Within HSE06 on r2SCAN geometries, an O atom (bonded to 2 In and 2 Ga; 2.96 Å from the defect) at interstitial H (charge +1; as a hydroxyl; nearest metals Ga at 2.3 Å, In at 2.6 Å, Ga at 2.7 Å, In at 2.9 Å and In at 2.9 Å) in a-In-Ga-O (cation ratio In:Ga = 1:5) (remark: such values missed their lab check; a learned potential made the glass) is found to have a ¹⁷O QCC (C_Q) of -4.46 MHz.

An O atom (bonded to 4 Zn; 3.27 Å from the defect) at interstitial H (charge -1; as a hydroxyl; nearest metals Zn at 2.4 Å, Zn at 2.5 Å, Zn at 2.5 Å, Zn at 2.5 Å and In at 3.1 Å) in a-In-Zn-O (cation ratio In:Zn = 1:2) was studied in LAK on r2SCAN geometries (remark: such values missed their lab check; a learned potential made the glass; it may ionize in a larger cell; metals trap two of the electrons, and in HSE06 such forms are almost never as stable as charge +1; includes a lasting rearrangement of the glass), where its ¹⁷O QCC (C_Q) equals -2.05 MHz.

A zirconium dopant on a hafnium site next to an oxygen-site vacancy in ferroelectric orthorhombic HfO<sub>2</sub> (charge +1, spin 1/2, on the O site with 3 Hf at a mean 2.10 Å, about C1 symmetry, nucleus: O with 4 Hf at 2.09 to 2.34 Å, 4.46 Å from the atom with the most spin) was studied in HSE06 hybrid DFT (remark: the electron may be partly the host's own; the sign means little, as η is near 1), where its e²qQ/h for ¹⁷O equals 0.96 MHz and its asymmetry of the EFG tensor equals 0.98.

The reaction H2O(g) → O(surface) + H2(g) on clean GaAs(110) surface after uptake of 0.7 O atoms/nm² (1.35 nm² surface cell) was studied in RPBE//r2SCAN+rVV10 (remark: r2SCAN+rVV10 missed its lab check on metals; a rebuilt layer, which a real surface needn't reach), where its mean energy of reaction for building up this coverage from zero equals 0.66 eV.

Within r2SCAN meta-GGA, layered hexagonal (held flat) Al0.75Sc0.25N with Si on 6.25% of the cation sites and compensating vacancies on 2.08% of the cation sites (clamped to the wurtzite phase's (0001) plane at 0% biaxial strain, one quasi-random Al32Sc12Si3N48 cell) (remark: not checked against measurements) is found to have a unit-cell parameter a of 3.216 Å and a c lattice parameter of 4.516 Å.

An antimony dopant on a gallium site in corundum-type Ga<sub>2</sub>O<sub>3</sub> (neutral charge state) was studied in r2SCAN + T-matrix (remark: not checked against measurements), where its lowest frequency of resonant phonon scattering, identified from phase shifts, sharp or broad equals 3.2 THz.

Zn_2 cluster on Ru(0001) fully covered with H occupying the fcc hollow sites (most stable three-dimensional or standing geometry) was studied in r2SCAN+rVV10, where its shortest Zn-Zn bond length in the cluster equals 2.41 Å, its shortest adsorbate–H(surface) distance equals 1.95 Å, its overall charge state of the cluster from Bader charge analysis equals 0.60 e, its Σm_Hirshfeld over the cluster atoms (spin only) equals 0.0 Bohr magnetons and its cluster adhesion energy referenced to the unrelaxed gas-phase cluster in its supported shape (positive means bound) equals 1.70 eV.

Within DD-r2SCAN, an arsenic dopant on a silicon site next to a vanadium dopant on a silicon site in 4H-CSi in P6<sub>3</sub>mc (first defect on the hexagonal (h) and second on the cubic (k) Si site, net magnetic moment 1 μB when the charge is +1 and 2 μB when it is 0) (remark: such values missed their lab check) is found to have an emission bandwidth at 0 K for electron capture by a center of charge +1 of 0.42 eV and an emission FWHM at 0 K for hole capture in charge state 0 of 0.42 eV.

Within r2SCAN ΔSCF, Si on Y's site next to Zr on Y's site in cubic Y2O3 in Ia-3 (charge 0, on the Y site with 6 O at 2.25 to 2.33 Å, atom: Si with 3 O at 1.70 to 1.71 Å and 3 Y at 2.91 to 3.02 Å, part of the defect) (remark: such values missed their lab check; the frozen core may make Si's shifts 10 to 20% too large) is found to have a ΔE<sub>B</sub>(Si 2p) relative to Si_Y (q = +1) of -1.71 eV, a Si 2p initial-state CLS vs. Si_Y (q = +1) of -1.21 eV and a final-state component of the Si 2p CLS (vs. Si_Y with q = +1) of -0.50 eV.

The silver interstitial in 2H-MoSe<sub>2</sub> in P6<sub>3</sub>/mmc was studied in HSE06 hybrid DFT (remark: a lower state may be missing; a further charge may be stable; this method missed its lab check), where its highest stable charge q equals 1 e and its minimum stable charge state equals 0.00 e.

an isolated GaN(0001) slab of 6 cation planes built from the P6_3mc wurtzite phase (cell: 2×2, cell area: 35 Å², adsorbates per cell: 2 × (Cl⁻ on positive face + H⁺ on negative face)) was studied in LDA on r2SCAN+rVV10 geometries (remark: not checked against measurements; unsure, as the film's gap is nearly or fully closed in r2SCAN+rVV10; sensitive to the arrangement of H), where its vacuum level difference between the polar faces (positive minus negative) equals -1.01 eV.

Within CCSD(T)//ωB97X-D3(BJ), the gas-phase dissociation B(CH2Ph)Cl2 → B(CH2Ph)Cl + Cl (remark: not checked against measurements) is found to have a bond dissociation energy (BDE) at 0 K of 5.19 eV.

Within ωB97M-V//ωB97X-D3(BJ), gaseous Ni(tmeda)(C2H5)Cl (tmeda: tetramethylethylenediamine) (remark: a ground state's spin is unsure) is found to have a spin multiplicity M of the ground electronic state of 3.

Within LC-ωPBE-D3(BJ)/SMD//B3LYP-D4, the aqueous cleavage of the Ti-O bond of Ti(OSiH<sub>3</sub>)<sub>2</sub>(OH)-OSiH<sub>3</sub> (a cluster model of a silicate of Ti) by water (hydrolytic cleavage in neat water with 3 additional explicit waters) (remark: this method missed its lab check; the change with temperature is unreliable; the metal has fewer neighbors than in many solids, so may react far more easily than its film; the metal may hold too few waters; ωB97M-V's barriers on metals are below measured ones; forms with a further bridge, which can be much lower, were left out) is found to have a lg(k/s⁻¹) per bond from Eyring theory in pure H2O at 80 °C of 3.5 and a lg(k/s⁻¹) per bond from Eyring theory in pure H2O at 160 °C of 3.4.

Within HSE06-D3(BJ)//r2SCAN+rVV10, the etch step (*Si)2(*SiH)SiF + HF(g) + H2O(g) → (*Si)2SiF2 + *SiH2 + H2O(g) (HF breaking the Si-Si dimer bond, with H2O as the proton's relay) on silicon (100)-(2×1) with a single hydrogen on each dimer atom (1.18 nm² surface cell) (remark: not checked against measurements) is found to have an E<sub>coads</sub> of both molecules before reaction (negative if bound) of -0.81 eV.

A germanium dopant on an arsenic site in ordered In<sub>0.25</sub>Al<sub>0.75</sub>As in P-43m (ordered alloy) was studied in r2SCAN with HSE06 band edges (remark: this method missed its lab check on levels), where its ZPL position for electron capture by a center of charge 0 equals 1.66 eV, its relaxation energy for electron capture in charge state 0 equals 0.22 eV, its mean phonon energy ħω for electron capture at q = 0 equals 28 meV, its lower limit of the Huang-Rhys parameter for electron capture at q = 0 equals 7.7, its classical activation energy for non-radiative electron capture by a centre of charge 0 equals 2.37 eV and its emission bandwidth at 300 K for electron capture by a center of charge 0 equals 0.26 eV.

Within LAK on r2SCAN geometries, an O atom (bonded to 3 Ga; 2.80 Å from the defect) at an O vacancy (charge +2; the missing O was bonded to 2 Ga and 1 Zn; nearest metals Ga at 2.0 Å, Zn at 2.2 Å, Ga at 2.2 Å, Ga at 2.9 Å and Ga at 2.9 Å) in amorphous multicomponent oxide with In, Ga and Zn cations in a mole ratio of 1:3:2 (remark: such values missed their lab check; a learned potential made the glass) is found to have a ¹⁷O QCC (C_Q) of 5.26 MHz.

Within DFT (PBEsol), the band of the Ga-O stretch of O bonded to Ga and Mo (mixed with the Mo-O stretch of O bonded to Ga and Mo; one mode per cell) at the reacting site before the step O-MoO2Cl* + H2O → O-MoO2(OH)* + HCl (earlier: MoO2Cl2 binds at O-H and loses Cl as HCl) on amorphous InGaZnO<sub>4</sub> with 6.9 OH/nm² (cell area 1.2 nm²) (remark: not checked against measurements; one small patch, and a learned potential made the glass; less sure, as it couples to atoms that were held; rough, from few k-points) is found to have an absolute IR intensity A per cell (E ∥ surface, both directions summed) of 7.4 km/mol.

Within rev-vdW-DF2, the band of the Al-O stretch of OH bonded to Al (one mode per cell) at the reacting site before the step O-H* + SiMe3(NMe2) → O-SiMe3* + HNMe2 on hydroxylated α-Al<sub>2</sub>O<sub>3</sub>(1-102) surface with 4.1 terminal and 4.1 bridging OH groups per nm² (cell area 1.2 nm²) (remark: such values missed their lab check in r2SCAN+rVV10) is found to have a harmonic frequency of 647 cm⁻¹.

Within ωB97M-V//ωB97X-D3(BJ), the abstraction Al(CH<sub>3</sub>CH(CH<sub>3</sub>)O)(CH<sub>3</sub>)<sub>2</sub> + H → Al(CH<sub>3</sub>CH(CH<sub>2</sub>)O)(CH<sub>3</sub>)<sub>2</sub> + H<sub>2</sub> in the gas phase is found to have an Eckart tunneling correction factor for the highest transition state at 100 °C of 2.3, an Eckart tunneling correction factor for the highest transition state at 200 °C of 1.7, an Eckart tunneling correction factor for the highest transition state at 300 °C of 1.4 and an Eckart tunneling correction factor for the highest transition state at 400 °C of 1.3.

the dissociation of adsorbed CH<sub>3</sub>OH into adsorbed CH<sub>3</sub>O and H on CH<sub>2</sub>CHCHCH<sub>2</sub>-precovered Mo(110) (1.8 CH<sub>2</sub>CHCHCH<sub>2</sub> per nm²) (surface cell area 1.12 nm²) was studied in harmonic transition-state theory on optB88-vdW//rev-vdW-DF2 (remark: the same calculation in rev-vdW-DF2 missed its lab check on clean surfaces' barriers; the layer has a lower arrangement that the search missed), where its log10 k<sub>f</sub>(200 °C) in s⁻¹ equals 12.9, its log10 k<sub>f</sub>(300 °C) in s⁻¹ equals 12.9, its log10 k<sub>f</sub>(400 °C) in s⁻¹ equals 12.9 and its common logarithm of the rate constant of the back reaction in s⁻¹ per site, at 300 °C and unit coverages equals -2.2.

Within DFT-LDA, wurtzite ZnS doped with 25% Mg on the cation sites (zero external stress, random alloy modelled by one Zn<sub>36</sub>Mg<sub>12</sub>S<sub>48</sub> SQS) (remark: not checked against measurements) is found to have a thickness-mode electromechanical coupling coefficient kt² of 1.1 %.

Within r2SCAN meta-GGA, AlP in F-43m (in tension along [100], other stresses relaxed) is found to have a transverse strain perpendicular to the loading direction and to [010] at 1% tensile strain of -0.3 %, a transverse strain perpendicular to the loading direction and to [010] at 2.5% tensile strain of -0.8 %, a transverse strain perpendicular to the loading direction and to [010] at 5% tensile strain of -1.5 %, a transverse strain perpendicular to the loading direction and to [010] at 7.5% tensile strain of -2.2 %, a transverse strain perpendicular to the loading direction and to [010] at 10% tensile strain of -2.8 % and a transverse strain perpendicular to the loading direction and to [010] at 12.5% tensile strain of -3.3 %.

Within r2SCAN meta-GGA, an In atom (bonded to 5 O; 3.90 Å from the defect) at an O vacancy holding two H (charge +2; as one H on metal and a hydroxyl; the missing O was bonded to 3 In and 1 Ga; nearest metals In at 2.1 Å, In at 2.2 Å, Ga at 2.4 Å, In at 2.4 Å and Ga at 3.7 Å) in amorphous multicomponent oxide with In, Ga and Zn cations in a mole ratio of 3:2:1 (remark: such values missed their lab check, which had only other elements; a learned potential made the glass) is found to have a ¹¹⁵In NQCC (C_Q) of -85 MHz and an asymmetry η<sub>Q</sub> of the quadrupole coupling tensor of 0.75.